Computed values

## Ir(MeCp)(cod) adsorbed on Ir(211) precovered with 7.7 CO per nm², 1.82 nm² cell, cod: 1,5-cyclooctadiene
rev-vdW-DF2 results
d_min(C–Ir), adsorbate C to surface Ir: 2.18 Å
maximum Ir–C bond distance in the adsorbate: 2.42 Å
maximum C-C bond length within the adsorbate: 1.54 Å

## pristine hexagonal La2O3(0001), surface O atom (bonded to 4 La; 1.1 Å below the adsorbate-free surface's top heavy atom) beside reacted SiHCl3 (split into Cl2HSi (on La and O) and Cl (on La)), coverage 0.83 per nm²
PBEsol ΔSCF on r2SCAN+rVV10 geometries results
remark: its lab check passed, but had no case like this; the substrate's O line converged slowly; other products may be lower; a little less sure, as it converged slowly
XPS chemical shift of O 1s from the substrate component: -0.19 eV

## [Ir(H2O)6]3+ + C2H4NO2- = [Ir(C2H4NO2)(H2O)4]2+ + 2 H2O (aqueous), ligand, in any protonation state: glycinate
DLPNO-CCSD(T)/CBS//B3LYP-D4 plus ωB97M-V/SMD solvation with no outer waters results
remark: the same calculation in ωB97M-V/SMD missed its lab check; the method's mean absolute error on like measurements is 9.5 log units
log K for binding at 25 °C: 34.4

## hydroxylated α-Al2O3(0001) slab with 15.3 bridging OH per nm² of surface, ordered monolayer of the aminosilane C10H12F5NSi (O-H* + R-SiMe2(NMe2) → O-SiMe2R* + HNMe2, R = pentafluorophenyl), 2.56 molecules per nm², 2 per cell
optB88-vdW on rev-vdW-DF2 geometries results
remark: this kind of calculation missed its lab check; such changes were mostly too negative
vacuum level shift ΔE_vac on coating, excluding band bending: 1.51 eV

## beta-Si3N4 (P6_3/m, #176), Ge_Si-Mg_Si complex, charge -1, spin 1/2, about Cs symmetry, nucleus: N with 3 Si at 1.74 to 1.77 Å, 2.85 Å from the atom with the most spin, mean of 2 alike
r2SCAN on HSE06 geometries results
¹⁴N quadrupole coupling constant e²qQ/h: -1.48 MHz
spin density integrated over the atom's Voronoi cell: 0.086 electrons

## α-cristobalite SiO2(101) with a single-silanol surface concentration of 4.9 × 10¹⁴ cm⁻², reaction O-Ti(OtBu)3* + H2O → O-Ti(OH)(OtBu)2* + tBuOH (co-reactant's ligand exchange; following O-H* + Ti(OtBu)4 → O-Ti(OtBu)3* + tBuOH; the grafted Ti is bonded to one O of the surface), 1.63 nm² cell
HSE06-D3(BJ)//r2SCAN+rVV10 results
remark: r2SCAN+rVV10 missed its lab check on barriers; a higher saddle may lie on the way
barrier height ΔE‡ referenced to the adsorbed reactant state: 0.71 eV
ΔE‡ relative to separated reactants: -0.05 eV
backward activation energy from the adsorbed product complex: 0.21 eV
overall energy barrier including desorption (largest rise from any state to a subsequent one): 1.02 eV

## bilayer of GaSe-type GaInSe2 (Se-Ga-In-Se from the bottom) on ZrSe2 in AbC AbbA stacking, sites lettered from the bottom, anions in capitals, strained to a common lattice
DFT (LDA) results
remark: not checked against measurements
vdW gap d_vdW (atomic plane to atomic plane): 2.863 Å
out-of-plane potential difference (top minus bottom, in vacuum): -203.6 mV
rigid-layer shear mode frequency: 18.5 cm⁻¹
layer-breathing phonon frequency with the layers treated as rigid: 31.3 cm⁻¹

## K-doped monoclinic Hf0.5Zr0.5O2 (P21/c) with K on 6.25% of cation sites and charge-compensating vacancies on 4.69% of O sites, stress-free, one quasi-random Hf15Zr15K2O61 cell
DFT-r2SCAN results
remark: not checked against measurements; a more distorted form of the stress-free polar phase is lower
relative energy with respect to the ferroelectric Pca2_1 phase: -41.3 meV per formula unit